| compound | space group | system | method | result |
|---|---|---|---|---|
| cubic MoW7 | Im-3m, no. 229 | neutral missing W atom (v_W) (next to 8 W), supercell of 32 atoms | DFT-HSE06 | density of states within about 0.4 eV of the Fermi level 0.353 states/eV per atom |
| alpha-Ta5Si3 | I4/mcm | Fe substituting for Ta (site 3 of 3), 5% Fe | r²SCAN+rVV10 | density of states within about 0.4 eV of the Fermi level 0.341 states/eV per atom; spin polarisation near the Fermi level -1.92 %; net spin moment of the cell 3.431 μB; largest spin moment on one atom 2.988 μB |
| rhombohedral CrTi4N5 | R-3m, no. 166 | - | PBEsol+SOC | density of states within about 0.4 eV of the Fermi level 0.454 states/eV per atom; largest spin moment on one atom 2.297 μB; largest orbital moment on one atom, in size 0.024 μB |
| tetragonal CuO | P42/mmc, no. 131 | - | OFR2 | density of states within about 0.4 eV of the Fermi level 0.564 states/eV per atom |
| tetragonal spinel V2ZnO4 | - | Sn at the vanadium position (Sn_V), on 1 of 8 sublattice sites | vdW-DF2 | density of states within about 0.4 eV of the Fermi level 0.486 states/eV per atom; spin polarisation near the Fermi level 12.45 %; net spin moment of the cell 2.677 μB; largest spin moment on one atom 1.832 μB |
| CdI2-type ZrTe2 | - | - | HSE06+D3(BJ) | density of states within about 0.4 eV of the Fermi level 0.179 states/eV per atom |
| D019 WIr3 | P63/mmc | Au substituting for Ir, 1 in 18 | DFT (LDA) | density of states within about 0.4 eV of the Fermi level 0.615 states/eV per atom |
| tetragonal NbSc2Si2 | P4/mbm, no. 127 | Hf at the Nb position (Hf_Nb), on 1 of 6 sublattice sites | r²SCAN+SOC | density of states within about 0.4 eV of the Fermi level 0.772 states/eV per atom |
| orthorhombic CuYbSb | Cmc21, no. 36 | Bi at the Sb position (Bi_Sb), on 1 of 8 sublattice sites | DFT-HSE06 | density of states within about 0.4 eV of the Fermi level 0.061 states/eV per atom |
| tetragonal SnAs | I4mm, no. 107 | neutral As-on-Sn antisite defect (As_Sn), supercell of 32 atoms | TASK | density of states within about 0.4 eV of the Fermi level 0.243 states/eV per atom |
| trigonal AlGa2Ni3 | P-3m1, no. 164 | Si at the Ga position (Si_Ga), on 1 of 12 sublattice sites | DFT-PBEsol | density of states within about 0.4 eV of the Fermi level 0.421 states/eV per atom |
| monoclinic Al5Zn2Ta | C2/m, no. 12 | - | DFT-PBEsol | density of states within about 0.4 eV of the Fermi level 0.371 states/eV per atom |